Computed values

compound  symmetry  functional  E_above_hull [meV/atom]  density ρ [g/cm³]  formation enthalpy with spin-orbit coupling [eV/atom]
F12Ta2V  P-1  r2SCAN+U+rVV10  0.0  5.30  -3.406